MS-PBEl gives RhCo5Ni4 [No. 156] (-2.25% biaxial (0001) strain at constant perpendicular cell length) a near-Fermi-level density of states (DOS, window half-width ≈ 0.2 eV) of 0.766 states/eV per atom, a spin polarization near the Fermi level of -54.74 % and a maximum spin magnetic moment on a single atom of 1.907 μB.

MACE-MPA-0 (machine-learned potential) gives Fe2Pt7 [No. 162] a Hill shear modulus of 75.70 GPa, an E_Hill of 205.1 GPa, an elastic constant C11 of 340.8 GPa, an elastic constant C12 of 186.3 GPa, an elastic constant C13 of 170.2 GPa and an elastic constant C33 of 384.6 GPa.

HSE06 gives Co3Pd5 [No. 123] (+1.5% isotropic strain within the (001) plane) a magnetization M of 1.02 μ_B/atom.

HSE06 predicts that Pd3Ni7 [C2/m] has a magnetization M of 0.70 μ_B/atom.